Q: What does ωB97M-V/SMD//B3LYP-D4 give for the initial intermediate of Al-P bond oxidation by H2O2 in the AlP cluster Al(OH)2(H2O)-PH2 in water (3 further explicit waters, etchant at 1 mol/L, multistep oxidation; at this point: with the bond whole and no new group other than water on the metal)?
A: The Wiberg bond index (WBI) for the Al-P bond to the departing group is 0.55, the charge of the central Al in Knizia's intrinsic atomic orbital scheme is 1.42 e and the IAO charge on the leaving P is 0.24 e.